Simulation summary

According to r²SCAN, KLi(OCN)2 (C2/m) has a net magnetic moment of 0.0 μB/atom.
According to r2SCAN+rVV10, TlSbO$_{3}$ (P6$_{3}$mc, hexagonal) has a net magnetic moment of 0.0 μB/atom.